First-principles data

Cl-terminated Si(100)-(2×1) (one Cl per dimer atom), O atom (in Cl2MoO2; bonded to Mo) of reacted MoO2Cl2 (turned into Cl3MoO2 (with Cl from the slab, on Si)), adsorbate coverage of 0.85 per nm²
functional: r2SCAN ΔSCF on r2SCAN+rVV10 geometries
remark: not checked against measurements; other products may be lower; less sure, as electrons probably drifted into a level that the hole pulls down
core-level O 1s binding-energy shift (relative to O bonded to Mo in gaseous MoO2Cl2): -1.62 eV
final-state (screening) part of the O 1s shift (relative to O bonded to Mo in gaseous MoO2Cl2): -2.46 eV

(0001) face of α-quartz (SiO2) carrying 9.7 geminal silanol groups per square nanometre, ordered monolayer of the aminosilane C12H29NSi (O-H* + R-SiMe2(NMe2) → O-SiMe2R* + HNMe2, R = octyl), molecular coverage 3.25 nm⁻², 2 per periodic cell
functional: r2SCAN+rVV10 on rev-vdW-DF2 geometries
remark: this kind of calculation missed its lab check; such changes were mostly too negative
change in work function on coating (the step in the vacuum level, with no band bending): -1.40 eV

electron-impact polar dissociation of CF gas to F⁻ + C⁺
functional: ωB97M-V//ωB97X-D3(BJ)
remark: not checked against measurements
thermochemical threshold energy at 0 K: 13.71 eV

gadolinium-doped ZrO2, monoclinic P21/c polymorph, 18.8% cation-site substitution, 4.69% of O sites vacant as compensation, fully relaxed Zr26Gd6O61 supercell, one special quasi-random structure
functional: GGA-PBEsol
remark: not checked against measurements
shortest edge of the pseudocubic cell: 5.209 Å
middle edge of the pseudocubic cell: 5.237 Å
longest edge of the pseudocubic cell: 5.342 Å

β-Si3N4(0001) with 6.0 OH and 6.0 NH per nm², Cl atom (bonded to Hf; accepting an H bond from N, accepting an H bond from O; one of 4 alike) of intact adsorbed HfCl4, coverage 0.67 per nm²
functional: r2SCAN on r2SCAN+rVV10 geometries
remark: the surface is metastable, as it has a lower form; a bond of the surface opens
Bader charge of Cl (ground state): -0.68 e
Bader charge of Cl (with the core hole, counting its charge): 0.05 e
adsorbate's gain of Bader electrons with the core hole (which overstates the charge transfer): 0.13
range of the initial-state Cl 2p3/2 shifts over the like atoms (highest less lowest): 0.13 eV

gaseous Sn(C12H28NP2Te2)2 (C12H28NP2Te2 has SMILES CC(C)P(=[Te])(N=P([Te-])(C(C)C)C(C)C)C(C)C), from the crystal with space group C2/c, 4 formula units per primitive cell
functional: rev-vdW-DF2
dipole moment: 2.65 D
mean Sn-Te bond length: 3.035 Å

the asymmetric 19.1° tilt grain boundary about [111], (-1 5 -4)/(-1 2 -1) in fcc Ir
functional: r2SCAN + Landauer transport
remark: this method missed its lab check
specific resistance: 0.605 fΩ m²
mean electron reflection probability (incident from the (-1 5 -4) grain): 54.9 %
mean electron reflection probability (incident from the (-1 2 -1) grain): 54.6 %
Landauer conductance per area: 0.9044 ×10¹⁵ S/m²

H-transfer step from adsorbed CH3C(CH)CC(CH)CH3 to the Ru(10-11) surface, CH3C(CH)CC(CH)CH3* → CH3C(C)CC(CH)CH3* + H*
functional: r2SCAN+rVV10//rev-vdW-DF2
remark: not checked against measurements
reaction energy (each species adsorbed separately): -0.34 eV

sinoite (Si2N2O), B at the Si position, charge 0, spin 1/2, about C1 symmetry, nucleus: O with 2 Si at 1.61 to 1.64 Å, 2.73 Å from the atom with the most spin
functional: PBEsol on HSE06 geometries
isotropic ¹⁷O hyperfine coupling a: 0.34 MHz
axial ¹⁷O hyperfine coupling b (A∥ = a + 2b): -3.90 MHz
quadrupole coupling eQVzz/h of ¹⁷O: -5.04 MHz
net spin on the atom (in its Voronoi cell): 0.022 electrons

gas-phase reaction HfCl3(OPh) → HfCl3 + OPh
functional: ωB97M-V//PBE0-D3(BJ)
remark: not checked against measurements
bond dissociation enthalpy at 298 K: 435.9 kJ/mol
Gibbs energy of reaction at 298 K and 1 bar: 388 kJ/mol
Gibbs energy of reaction at 500 K and 1 bar: 353 kJ/mol
Gibbs energy of reaction at 700 K and 1 bar: 319 kJ/mol

hydrogenated amorphous silicon nitride (a-SiN:H, 20 at.% H, Si44N62H26 supercell), reaction Si-H + HF → Si-F + H2 of one molecule with one Si-H bond, one 1.47 Å bond taken as typical, bond lengths at the attacked Si: 1.47 Å to H and 1.72, 1.75, 1.85 Å to N, outgoing H attached to 1 Si
functional: transition-state theory on r2SCAN+rVV10
remark: not checked against measurements; the glass is a bond-switching model; other bonds change too; no tunnelling or back reaction
log10 of the prefactor in s⁻¹ (including the zero-point term, 25 °C): 14.5
log10 of the rate constant in s⁻¹ (once the molecule is beside the bond, 400 °C): 3.5
log10 of the rate per bond in s⁻¹ (in equilibrium with the gas at 1 bar, 400 °C): -3.2
log10 of the prefactor in s⁻¹ (including the zero-point term, 400 °C): 13.8
log10 of the rate constant in s⁻¹ (once the molecule is beside the bond, 900 °C): 7.7
log10 of the rate per bond in s⁻¹ (in equilibrium with the gas at 1 bar, 900 °C): 0.7

gaseous triaz, name: the neutral radical of the 1,3-diisopropyltriazenido ligand
functional: ωB97M-V//ωB97X-D3(BJ)
N 2p share of the extra electron's orbital in the relaxed anion: 89 %
C 2p share of the extra electron's orbital in the relaxed anion: 6 %
root-mean-square radius of the extra electron's orbital in the relaxed anion: 1.8 Å